DFT results

Formula & System & Functional & Result \\
\hline
the fifth transition state in the aqueous cleavage of the Si-N bond of Si(NH2)2-NH in the ring Si(NH2)2NH(SiH2NH)2 (a cluster model of silicon nitride) by HF with H3O⁺ & 3 further explicit waters, etchant at 1 mol/L, its parts already together, associative path; at this point: Si-N breaks & ωB97M-V/SMD//B3LYP-D4 & Si-N Wiberg bond order (bond to the leaving group) 0.14; intrinsic atomic orbital charge on the central Si 1.82 e; intrinsic atomic orbital charge on the leaving N -1.00 e \\
the first intermediate in the aqueous cleavage of the Si-N bond of Si(SiH3)(NH2)2-NHSiH3 (a cluster model of silicon-rich nitride) by water & 3 further explicit waters, in pure water, associative path; at this point: adduct & ωB97M-V/SMD//B3LYP-D4 & Si-N Wiberg bond order (bond to the leaving group) 0.76; intrinsic atomic orbital charge on the central Si 1.39 e; intrinsic atomic orbital charge on the leaving N -1.17 e; Si-O Wiberg bond order (new bond) 0.55 \\
fourth transition state in the aqueous cleavage of the Si-N bond of Si(OH)3-NH2 (a cluster model of silicon nitride) by water & 6 further explicit waters, in pure water, associative path; at this point: Si-N breaks & ωB97M-V/SMD//B3LYP-D4 & Si-N Wiberg bond order (bond to the leaving group) 0.17; intrinsic atomic orbital charge on the central Si 1.90 e; intrinsic atomic orbital charge on the leaving N -0.82 e \\
intermediate in the aqueous cleavage of the Si-N bond of Si(NHSiH3)2F-NHSiH3 (a cluster model of silicon nitride) by HCl & 3 further explicit waters, etchant at 1 mol/L, its parts already together, associative path; at this point: adduct & ωB97M-V/SMD//B3LYP-D4 & Si-N Wiberg bond order (bond to the leaving group) 0.55; intrinsic atomic orbital charge on the central Si 1.70 e; intrinsic atomic orbital charge on the leaving N -0.95 e; Si-Cl Wiberg bond order (new bond) 0.47 \\
first intermediate in the aqueous cleavage of the Si-N bond of Si(NHSiH3)F2-NHSiH3 (a cluster model of silicon nitride) by HF with H3O⁺ & 3 further explicit waters, etchant at 1 mol/L, its parts already together, associative path; at this point: adduct & ωB97M-V/SMD//B3LYP-D4 & Si-N Wiberg bond order (bond to the leaving group) 0.80; intrinsic atomic orbital charge on the central Si 1.91 e; intrinsic atomic orbital charge on the leaving N -1.19 e \\
SiCN cluster model Si(CH$_{3}$)$_{3}$-NHSiH$_{3}$ in the intermediate state of its Si–N bond-breaking reaction with HF in water & 3 further explicit waters, etchant at 1 mol/L, associative path; at this point: adduct & ωB97M-V/SMD//B3LYP-D4 & Si-N Wiberg bond order (bond to the leaving group) 0.26; intrinsic atomic orbital charge on the central Si 1.53 e; intrinsic atomic orbital charge on the leaving N -0.96 e; Si-F Wiberg bond order (new bond) 0.42 \\
third transition state in the aqueous cleavage of the Si-N bond of Si(NH2)3-NHSiH3 (a cluster model of silicon nitride) by HF2⁻ with NH4⁺ & 3 further explicit waters, etchant at 1 mol/L, its parts already together, associative path; at this point: H transfer & ωB97M-V/SMD//B3LYP-D4 & Si-N Wiberg bond order (bond to the leaving group) 0.40; intrinsic atomic orbital charge on the central Si 1.77 e; intrinsic atomic orbital charge on the leaving N -0.96 e \\
seventh transition state in the aqueous cleavage of the Si-N bond of Si(NH2)2F-N(SiH3)2 (a cluster model of silicon nitride) by water (helped by H3PO4) & 3 further explicit waters, etchant at 1 mol/L, associative path; at this point: Si-N breaks & ωB97M-V/SMD//B3LYP-D4 & Si-N Wiberg bond order (bond to the leaving group) 0.12; intrinsic atomic orbital charge on the central Si 1.86 e; intrinsic atomic orbital charge on the leaving N -1.16 e \\
third intermediate in the aqueous cleavage of the Si-N bond of Si(OH)3-NHCH3 (a cluster model of SiCN) by F⁻ & 3 further explicit waters, etchant at 1 mol/L, associative path; at this point: adduct & ωB97M-V/SMD//B3LYP-D4 & Si-N Wiberg bond order (bond to the leaving group) 0.37; intrinsic atomic orbital charge on the central Si 1.86 e; intrinsic atomic orbital charge on the leaving N -0.62 e; Si-F Wiberg bond order (new bond) 0.48 \\
TS2 of aqueous Si-N scission by H$_{2}$F$_{3}$⁻ (silicon nitride modeled as the cluster Si(NH$_{2}$)$_{3}$-NHSiH$_{3}$) & 3 further explicit waters, etchant at 1 mol/L, associative path; at this point: 2 H transfers & ωB97M-V/SMD//B3LYP-D4 & Si-N Wiberg bond order (bond to the leaving group) 0.60; intrinsic atomic orbital charge on the central Si 1.76 e; intrinsic atomic orbital charge on the leaving N -1.10 e \\
the first transition state in the aqueous cleavage of the Si-N bond of Si(OSiH3)2(NH2)-NHSiH3 (a cluster model of silicon oxynitride) by F⁻ & 3 further explicit waters, etchant at 1 mol/L, associative path; at this point: Si-F forms & ωB97M-V/SMD//B3LYP-D4 & Si-N Wiberg bond order (bond to the leaving group) 0.77; intrinsic atomic orbital charge on the central Si 1.82 e; intrinsic atomic orbital charge on the leaving N -1.19 e; Si-F Wiberg bond order (forming bond) 0.13 \\
the third transition state in the aqueous cleavage of the Si-N bond of SiF3-NHSiH3 (a cluster model of silicon nitride) by NH2O⁻ & 3 further explicit waters, etchant at 1 mol/L, associative path; at this point: Si-O forms & ωB97M-V/SMD//B3LYP-D4 & Si-N Wiberg bond order (bond to the leaving group) 0.68; intrinsic atomic orbital charge on the central Si 1.91 e; intrinsic atomic orbital charge on the leaving N -1.20 e; Si-O Wiberg bond order (forming bond) 0.18 \\
the second intermediate in the aqueous cleavage of the Si-N bond of Si(NHSiH3)2F-NHSiH3 (a cluster model of silicon nitride) by HF2⁻ & 3 further explicit waters, etchant at 1 mol/L, associative path; at this point: adduct & ωB97M-V/SMD//B3LYP-D4 & Si-N Wiberg bond order (bond to the leaving group) 0.52; intrinsic atomic orbital charge on the central Si 1.83 e; intrinsic atomic orbital charge on the leaving N -0.95 e \\
second transition state in the aqueous cleavage of the Si-N bond of Si(NH2)3-N(SiH3)2 (a cluster model of silicon nitride) by HO2⁻ (keeping its O-O bond) & 3 further explicit waters, etchant at 1 mol/L, associative path; at this point: Si-N breaks and H transfer & ωB97M-V/SMD//B3LYP-D4 & Si-N Wiberg bond order (bond to the leaving group) 0.23; intrinsic atomic orbital charge on the central Si 1.71 e; intrinsic atomic orbital charge on the leaving N -1.33 e \\
sixth transition state in the aqueous cleavage of the Si-N bond of Si(NH2)3-N(SiH3)2 (a cluster model of silicon nitride) by H2SO4 & 3 further explicit waters, etchant at 1 mol/L, its parts already together, associative path; at this point: Si-N breaks & ωB97M-V/SMD//B3LYP-D4 & Si-N Wiberg bond order (bond to the leaving group) 0.16; intrinsic atomic orbital charge on the central Si 1.75 e; intrinsic atomic orbital charge on the leaving N -1.13 e \\
second transition state in the aqueous cleavage of the Si-N bond of SiH(NH2)2-NHSiH3 (a cluster model of hydrogen-rich nitride or polysilazane) by acid hydrolysis with H3O⁺ & 3 further explicit waters, etchant at 1 mol/L, associative path; at this point: H transfer & ωB97M-V/SMD//B3LYP-D4 & Si-N Wiberg bond order (bond to the leaving group) 0.77; intrinsic atomic orbital charge on the central Si 1.51 e; intrinsic atomic orbital charge on the leaving N -1.18 e \\
the third intermediate in the aqueous cleavage of the Si-N bond of SiF3-NHSiH3 (a cluster model of silicon nitride) by water & 3 further explicit waters, in pure water, associative path; at this point: adduct & ωB97M-V/SMD//B3LYP-D4 & Si-N Wiberg bond order (bond to the leaving group) 0.43; intrinsic atomic orbital charge on the central Si 2.01 e; intrinsic atomic orbital charge on the leaving N -0.94 e; Si-O Wiberg bond order (new bond) 0.75 \\
the second intermediate in the aqueous cleavage of the Si-N bond of Si(NH2)3-NHCH3 (a cluster model of SiCN) by H3PO4 & 3 further explicit waters, etchant at 1 mol/L, associative path; at this point: adduct & ωB97M-V/SMD//B3LYP-D4 & Si-N Wiberg bond order (bond to the leaving group) 0.53; intrinsic atomic orbital charge on the central Si 1.75 e; intrinsic atomic orbital charge on the leaving N -0.64 e; Si-O Wiberg bond order (new bond) 0.72 \\
third intermediate in the aqueous cleavage of the Si-N bond of Si(NH2)2F-NHSiH3 (a cluster model of silicon nitride) by F⁻ & 2 further explicit waters, etchant at 1 mol/L, associative path; at this point: adduct & ωB97M-V/SMD//B3LYP-D4 & Si-N Wiberg bond order (bond to the leaving group) 0.61; intrinsic atomic orbital charge on the central Si 1.82 e; intrinsic atomic orbital charge on the leaving N -1.20 e; Si-O Wiberg bond order (new bond) 0.57 \\
the first transition state in the aqueous cleavage of the Si-N bond of SiH-NH at a corner of the cage Si4(NH)6, whose other corners bear H (a cluster model of silicon nitride) by water & 3 further explicit waters, in pure water, associative path; at this point: Si-O forms and H transfer & ωB97M-V/SMD//B3LYP-D4 & Si-N Wiberg bond order (bond to the leaving group) 0.53; intrinsic atomic orbital charge on the central Si 1.47 e; intrinsic atomic orbital charge on the leaving N -0.95 e; Si-O Wiberg bond order (forming bond) 0.15 \\
the fifth intermediate in the aqueous cleavage of the Si-N bond of Si(NH2)3-NHSiH3 (a cluster model of silicon nitride) by acid hydrolysis with H3O⁺ & 3 further explicit waters, etchant at 1 mol/L, associative path; at this point: adduct & ωB97M-V/SMD//B3LYP-D4 & Si-N Wiberg bond order (bond to the leaving group) 0.49; intrinsic atomic orbital charge on the central Si 1.74 e; intrinsic atomic orbital charge on the leaving N -0.96 e \\
TS1 of aqueous Si-N scission by HF$_{2}$⁻ (silicon nitride modeled as the cluster Si(OH)F$_{2}$-NHSiH$_{3}$) & 3 further explicit waters, etchant at 1 mol/L, associative path; at this point: Si-F forms & ωB97M-V/SMD//B3LYP-D4 & Si-N Wiberg bond order (bond to the leaving group) 0.80; intrinsic atomic orbital charge on the central Si 1.96 e; intrinsic atomic orbital charge on the leaving N -1.21 e; Si-F Wiberg bond order (forming bond) 0.16 \\
fifth intermediate in the aqueous cleavage of the Si-N bond of Si(NH2)2F-NHSiH3 (a cluster model of silicon nitride) by HF & 4 further explicit waters, etchant at 1 mol/L, associative path; at this point: adduct & ωB97M-V/SMD//B3LYP-D4 & Si-N Wiberg bond order (bond to the leaving group) 0.39; intrinsic atomic orbital charge on the central Si 1.84 e; intrinsic atomic orbital charge on the leaving N -0.93 e; Si-O Wiberg bond order (new bond) 0.77 \\
sixth transition state in the aqueous cleavage of the Si-N bond of Si(NH2)3-N(CH3)SiH3 (a cluster model of SiCN) by water (helped by H3PO4) & 3 further explicit waters, etchant at 1 mol/L, associative path; at this point: Si-O breaks & ωB97M-V/SMD//B3LYP-D4 & Si-N Wiberg bond order (bond to the leaving group) 0.78; intrinsic atomic orbital charge on the central Si 1.75 e; intrinsic atomic orbital charge on the leaving N -1.02 e \\